B1 N1 [#187] by r2SCAN (remark: doubtful: it includes the strain energy of another functional's geometry) → energy relative to the P63/mmc structure -1.74 meV/atom